- Rb2CuBr2Cl2 (space group Cmce), (110) face, outermost layer Cl, subsurface Br, from the bulk band edges: HSE06 hybrid DFT electron affinity 4.79 eV
- CoSc7Cl12 (space group R-3), (31-42) surface, ending in Sc over CoSc5Cl12, from the bulk band edges: r2SCAN meta-GGA electron affinity 3.40 eV
- monoclinic calcium pyroniobate, (001) face, outermost layer CaO, subsurface O, from the bulk band edges: HSE06 hybrid DFT electron affinity 2.72 eV
- CaNb2O6 (calcium metaniobate) (space group C2/m), (001) face, outermost layer a half-occupied layer of Ca, subsurface O, from the bulk band edges: r2SCAN meta-GGA electron affinity 1.41 eV
- Y2P4O13 (space group C2221), (010) face, outermost layer 2 O, subsurface P2O2, from the bulk band edges: HSE06 hybrid DFT electron affinity 2.10 eV
- MgAu2F8 (space group P21/c), (001) face, outermost layer F, subsurface F and Au, from the bulk band edges: r2SCAN meta-GGA electron affinity 7.39 eV
- AgBSe2 (space group I-42d), (101) face, outermost layer Se, subsurface B, from the bulk band edges: HSE06 hybrid DFT electron affinity 3.33 eV
- CuSnIrS4 (space group Imma), (100) surface, ending in Sn over S, from the bulk band edges: HSE06 hybrid DFT electron affinity 3.71 eV